rhombohedral SnSe2 in #166, at 1.5 gigapascals | rVV10 | minimum optical phonon frequency ω_min at the Γ point (imaginary modes negative): 96.37 1/cm
triclinic CsGeSe3 in #2 | DFT-PBEsol | minimum optical phonon frequency ω_min at the Γ point (imaginary modes negative): 37.87 1/cm | direction-averaged optical dielectric constant: 6.726 | directionally averaged long-wavelength refractive index: 2.594